Computed values

## TaWS4 (Pmmn), neutral Ta-on-W antisite, 24-atom cell
optB88-vdW results
DOS within ~0.4 eV of EF: 0.506 states/eV per atom

## Cu₂ZnO₃ (No. 59)
DFT-HSE06 results
DOS within ~0.4 eV of EF: 0.225 states/eV per atom

## AgCu4Sn (F-43m)
MS-B86bl results
DOS within ~0.4 eV of EF: 0.366 states/eV per atom

## PtNi5Al6 (P4/mmm), neutral Al vacancy (site 2 of 3), 48-atom cell
DFT-PBEsol results
DOS within ~0.4 eV of EF: 0.421 states/eV per atom

## Hf₃Ta₃NbC₇ (No. 1)
DFT-HSE06 results
DOS within ~0.4 eV of EF: 0.223 states/eV per atom

## Sc₆Pd₅In (No. 12), point defect Vac(Pd)⁰ (site 1 of 3), periodic cell with 24 atoms
rev-vdW-DF2 results
DOS within ~0.4 eV of EF: 0.773 states/eV per atom

## Co4ZnGa3 (P4/mmm), neutral Ga-on-Co antisite (next to 4 Ga and 4 Zn), 32-atom cell
DFT (LDA) results
DOS within ~0.4 eV of EF: 0.587 states/eV per atom
max. atomic spin moment ms: 0.001 μ_B

## hexagonal Sb₂Te (No. 164), point defect I(Te) (6-fold site), site fraction 1/12
HSE06+D3(BJ) results
DOS within ~0.4 eV of EF: 0.284 states/eV per atom

## Sc₂SbS (No. 160), point defect Vac(S)⁰, periodic cell with 28 atoms
MS1 results
DOS within ~0.4 eV of EF: 0.602 states/eV per atom

## Sc2C (P-3m1), Ag substituting for Sc, 5.56% Ag
r²SCAN+SOC results
DOS within ~0.4 eV of EF: 0.635 states/eV per atom

## Sc₆Ag₅Bi (No. 71), point defect Vac(Ag)⁰ (site 3 of 3), periodic cell with 24 atoms
DFT-PBEsol results
remark: doubtful: it relaxed to a cell whose proportions differ from the given one's by over 8%
DOS within ~0.4 eV of EF: 1.087 states/eV per atom

## Co₃Cu₄Al₇ (No. 123)
DFT-PBEsol results
remark: doubtful
DOS within ~0.4 eV of EF: 0.348 states/eV per atom